Computed values

When orthorhombic Yb3Pd4Ge4 [Immm] is calculated with r2SCAN, the Fermi-level DOS projected onto Yb 5d orbitals (per eV per Yb atom) is 0.40, the Fermi-level DOS projected onto Yb 4f orbitals (per eV per Yb atom) is 2.37, the Fermi-level DOS projected onto Pd 4d orbitals (per eV per Pd atom) is 0.25, the Fermi-level DOS projected onto Ge 4s orbitals (per eV per Ge atom) is 0.020 and the Fermi-level DOS projected onto Ge 4p orbitals (per eV per Ge atom) is 0.51. We ran r2SCAN on orthorhombic MgCu5Au7 [Imm2] and found that its Fermi-level DOS projected onto Cu 3d orbitals (per eV per Cu atom) is 0.10 and its Fermi-level DOS projected onto Au 5d orbitals (per eV per Au atom) is 0.075. When rhombohedral LaMgIn4O8 [R3m] is calculated with r2SCAN, the Fermi-level DOS projected onto La 5d orbitals (per eV per La atom) is 0.033, the Fermi-level DOS projected onto La 4f orbitals (per eV per La atom) is 0.026, the Fermi-level DOS projected onto In 5s orbitals (per eV per In atom) is 0.13, the Fermi-level DOS projected onto In 5p orbitals (per eV per In atom) is 0.052 and the Fermi-level DOS projected onto O 2p orbitals (per eV per O atom) is 0.060. We ran r2SCAN on monoclinic Ag5AuTe3 [C2/c] and found that its Fermi-level DOS projected onto Ag 4d orbitals (per eV per Ag atom) is 0.007, its Fermi-level DOS projected onto Au 5d orbitals (per eV per Au atom) is 0.015, its Fermi-level DOS projected onto Te 5s orbitals (per eV per Te atom) is 0.006 and its Fermi-level DOS projected onto Te 5p orbitals (per eV per Te atom) is 0.058. When YRh2Al3 [P6/mmm] is calculated with r2SCAN, the Fermi-level DOS projected onto Y 4d orbitals (per eV per Y atom) is 0.88, the Fermi-level DOS projected onto Rh 4d orbitals (per eV per Rh atom) is 0.42 and the Fermi-level DOS projected onto Al 3p orbitals (per eV per Al atom) is 0.46. When orthorhombic Sc4GaCBi [Cmcm] is calculated with r2SCAN, the Fermi-level DOS projected onto Sc 3d orbitals (per eV per Sc atom) is 0.15, the Fermi-level DOS projected onto Ga 4s orbitals (per eV per Ga atom) is 0.002, the Fermi-level DOS projected onto Ga 4p orbitals (per eV per Ga atom) is 0.059, the Fermi-level DOS projected onto C 2p orbitals (per eV per C atom) is 0.007, the Fermi-level DOS projected onto Bi 6s orbitals (per eV per Bi atom) is 0.001 and the Fermi-level DOS projected onto Bi 6p orbitals (per eV per Bi atom) is 0.011. We ran r2SCAN on ScRhCuSn [F-43m] and found that its Fermi-level DOS projected onto Sc 3d orbitals (per eV per Sc atom) is 0.65, its Fermi-level DOS projected onto Rh 4d orbitals (per eV per Rh atom) is 0.47, its Fermi-level DOS projected onto Cu 3d orbitals (per eV per Cu atom) is 0.15, its Fermi-level DOS projected onto Sn 5s orbitals (per eV per Sn atom) is 0.033 and its Fermi-level DOS projected onto Sn 5p orbitals (per eV per Sn atom) is 0.43. We ran r2SCAN on orthorhombic Ti2NiB2 [Cmmm] and found that its Fermi-level DOS projected onto Ti 3d orbitals (per eV per Ti atom) is 0.79, its Fermi-level DOS projected onto Ni 3d orbitals (per eV per Ni atom) is 0.74 and its Fermi-level DOS projected onto B 2p orbitals (per eV per B atom) is 0.096. We ran r2SCAN on hexagonal Y2Pd6Sb3 [P-62m] and found that its Fermi-level DOS projected onto Y 4d orbitals (per eV per Y atom) is 0.61, its Fermi-level DOS projected onto Pd 4d orbitals (per eV per Pd atom) is 0.25, its Fermi-level DOS projected onto Sb 5s orbitals (per eV per Sb atom) is 0.029 and its Fermi-level DOS projected onto Sb 5p orbitals (per eV per Sb atom) is 0.29. When Ti4Nb2Zn3C3 [C2/c] is calculated with r2SCAN, the Fermi-level DOS projected onto Ti 3d orbitals (per eV per Ti atom) is 0.72, the Fermi-level DOS projected onto Nb 4d orbitals (per eV per Nb atom) is 0.80, the Fermi-level DOS projected onto Zn 3d orbitals (per eV per Zn atom) is 0.017 and the Fermi-level DOS projected onto C 2p orbitals (per eV per C atom) is 0.073. When orthorhombic CrRh4Ir [Cmmm] is calculated with r2SCAN, the Fermi-level DOS projected onto Cr 3d orbitals (per eV per Cr atom) is 0.76, the Fermi-level DOS projected onto Rh 4d orbitals (per eV per Rh atom) is 0.84 and the Fermi-level DOS projected onto Ir 5d orbitals (per eV per Ir atom) is 0.74. When monoclinic V3O2Te4 [C2/m] is calculated with r2SCAN+rVV10, the Fermi-level DOS projected onto V 3d orbitals (per eV per V atom) is 1.00, the Fermi-level DOS projected onto O 2p orbitals (per eV per O atom) is 0.14, the Fermi-level DOS projected onto Te 5s orbitals (per eV per Te atom) is 0.009 and the Fermi-level DOS projected onto Te 5p orbitals (per eV per Te atom) is 0.23. We ran r2SCAN on monoclinic Ta6Mo3Ir [P21/m] and found that its Fermi-level DOS projected onto Ta 5d orbitals (per eV per Ta atom) is 0.42, its Fermi-level DOS projected onto Mo 4d orbitals (per eV per Mo atom) is 0.47 and its Fermi-level DOS projected onto Ir 5d orbitals (per eV per Ir atom) is 0.29. We ran r2SCAN on TiNbMn [Imma] and found that its Fermi-level DOS projected onto Ti 3d orbitals (per eV per Ti atom) is 0.53, its Fermi-level DOS projected onto Nb 4d orbitals (per eV per Nb atom) is 0.57 and its Fermi-level DOS projected onto Mn 3d orbitals (per eV per Mn atom) is 0.49. When Mn2RhAuN [P4/mmm] is calculated with r2SCAN, the Fermi-level DOS projected onto Mn 3d orbitals (per eV per Mn atom) is 0.29, the Fermi-level DOS projected onto Rh 4d orbitals (per eV per Rh atom) is 0.73, the Fermi-level DOS projected onto Au 5d orbitals (per eV per Au atom) is 0.10 and the Fermi-level DOS projected onto N 2p orbitals (per eV per N atom) is 0.20. When tetragonal Y2Pt9Sb [P4/mmm] is calculated with r2SCAN, the Fermi-level DOS projected onto Y 4d orbitals (per eV per Y atom) is 0.12, the Fermi-level DOS projected onto Pt 5d orbitals (per eV per Pt atom) is 0.48, the Fermi-level DOS projected onto Sb 5s orbitals (per eV per Sb atom) is 0.016 and the Fermi-level DOS projected onto Sb 5p orbitals (per eV per Sb atom) is 0.22. We ran r2SCAN on orthorhombic FeNi2Zn [Pmmm] and found that its Fermi-level DOS projected onto Fe 3d orbitals (per eV per Fe atom) is 0.67, its Fermi-level DOS projected onto Ni 3d orbitals (per eV per Ni atom) is 0.44 and its Fermi-level DOS projected onto Zn 3d orbitals (per eV per Zn atom) is 0.013. We ran r2SCAN on trigonal LiYCu2As2 [P-3m1] and found that its Fermi-level DOS projected onto Y 4d orbitals (per eV per Y atom) is 0.12, its Fermi-level DOS projected onto Cu 3d orbitals (per eV per Cu atom) is 0.021, its Fermi-level DOS projected onto As 4s orbitals (per eV per As atom) is 0.001 and its Fermi-level DOS projected onto As 4p orbitals (per eV per As atom) is 0.051. We ran r2SCAN on orthorhombic Hf2TiNi4Ge4 [Immm] and found that its Fermi-level DOS projected onto Hf 5d orbitals (per eV per Hf atom) is 0.25, its Fermi-level DOS projected onto Ti 3d orbitals (per eV per Ti atom) is 0.40, its Fermi-level DOS projected onto Ni 3d orbitals (per eV per Ni atom) is 0.36, its Fermi-level DOS projected onto Ge 4s orbitals (per eV per Ge atom) is 0.014 and its Fermi-level DOS projected onto Ge 4p orbitals (per eV per Ge atom) is 0.13. We ran r2SCAN on Li4EuN2 [I41/amd] and found that its Fermi-level DOS projected onto Eu 5d orbitals (per eV per Eu atom) is 0.012, its Fermi-level DOS projected onto Eu 4f orbitals (per eV per Eu atom) is 0.71 and its Fermi-level DOS projected onto N 2p orbitals (per eV per N atom) is 0.009. When hexagonal Sr2NiZn2P3 [P63/mmc] is calculated with r2SCAN, the Fermi-level DOS projected onto Sr 4d orbitals (per eV per Sr atom) is 0.12, the Fermi-level DOS projected onto Ni 3d orbitals (per eV per Ni atom) is 1.23, the Fermi-level DOS projected onto Zn 3d orbitals (per eV per Zn atom) is 0.001 and the Fermi-level DOS projected onto P 3p orbitals (per eV per P atom) is 0.19. When monoclinic Na3Mn2CrTe6 [C2/m] is calculated with r2SCAN+rVV10, the Fermi-level DOS projected onto Mn 3d orbitals (per eV per Mn atom) is 0.28, the Fermi-level DOS projected onto Cr 3d orbitals (per eV per Cr atom) is 0.18, the Fermi-level DOS projected onto Te 5s orbitals (per eV per Te atom) is 0.012 and the Fermi-level DOS projected onto Te 5p orbitals (per eV per Te atom) is 0.52. We ran r2SCAN on rhombohedral CrMnNi4Sn2 [R-3m] and found that its Fermi-level DOS projected onto Cr 3d orbitals (per eV per Cr atom) is 0.68, its Fermi-level DOS projected onto Mn 3d orbitals (per eV per Mn atom) is 0.28, its Fermi-level DOS projected onto Ni 3d orbitals (per eV per Ni atom) is 0.59, its Fermi-level DOS projected onto Sn 5s orbitals (per eV per Sn atom) is 0.044 and its Fermi-level DOS projected onto Sn 5p orbitals (per eV per Sn atom) is 0.33. We ran r2SCAN on tetragonal Sc2Pt4AlSi3 [P-4m2] and found that its Fermi-level DOS projected onto Sc 3d orbitals (per eV per Sc atom) is 0.88, its Fermi-level DOS projected onto Pt 5d orbitals (per eV per Pt atom) is 0.31, its Fermi-level DOS projected onto Al 3p orbitals (per eV per Al atom) is 0.30 and its Fermi-level DOS projected onto Si 3p orbitals (per eV per Si atom) is 0.36.